HSE06 predicts that Ba3NbSn2O9 (space group P-3m1, #164) has a density of states within about 0.4 eV of the Fermi level of 0.133 states/eV per atom.